Simulation summary

We ran HSE06 on BaAu12 in C2/m, monoclinic and found that its density of states within about 0.4 eV of the Fermi energy is 0.205 states/eV per atom.
We ran r2SCAN on Tl substituting for Al in Sr2Al3Sn in R-3m (1 in 12) and found that its density of states within about 0.4 eV of the Fermi energy is 0.383 states/eV per atom.
When a neutral Ni-on-Co antisite in CoNiW2P4 in P-3m1 (32-atom cell) is calculated with PBEsol, the density of states within about 0.4 eV of the Fermi energy is 0.307 states/eV per atom.
We ran vdW-DF-cx on a neutral Zn vacancy (next to 2 Rh and 10 Zn) in RhZn7 in Fm-3m, cubic (32-atom host supercell) and found that its density of states within about 0.4 eV of the Fermi energy is 0.355 states/eV per atom.
We ran HSEsol on a Cd-for-Ga substitution (site 7 of 7) in Ti5Ga11 in P4mm, tetragonal (Cd doping level: 4.55%) and found that its density of states within about 0.4 eV of the Fermi energy is 0.273 states/eV per atom.
We ran PBEsol on an Al-for-Si substitution in MgScAu2Si2 in Amm2, orthorhombic (site fraction 1/8) and found that its density of states within about 0.4 eV of the Fermi energy is 0.345 states/eV per atom.
We ran OFR2 on a neutral Cu vacancy in ZrCu4Al8 in Immm, orthorhombic (26-atom host supercell) and found that its density of states within about 0.4 eV of the Fermi energy is 0.334 states/eV per atom.
We ran r2SCAN+SOC on Sn substituting for In in PdZnIn4 in P4/mmm (1 in 16) and found that its density of states within about 0.4 eV of the Fermi energy is 0.322 states/eV per atom.
We ran r2SCAN on a N-for-C substitution (site 5 of 5) in WTi2Si2C5 in R3m, rhombohedral (N doping level: 5%) (remark: doubtful: a reported test of magnetic order or of stability may not show what is said of it) and found that its density of states within about 0.4 eV of the Fermi energy is 0.177 states/eV per atom.
We ran HSE06 on NbTi2Si2C5 in P3m1, trigonal and found that its density of states within about 0.4 eV of the Fermi energy is 0.259 states/eV per atom.
We ran HSE06 on a Ga-for-Al substitution (site 2 of 3) in ordered In0.5Al1.5NP in P3m1, trigonal (site fraction 1/12) and found that its density of states within about 0.4 eV of the Fermi energy is 0.062 states/eV per atom.
When a neutral Ba vacancy in Ba2SnBiO6 in Fm-3m, cubic (40-atom host supercell) is calculated with TM (remark: doubtful), the density of states within about 0.4 eV of the Fermi energy is 0.083 states/eV per atom.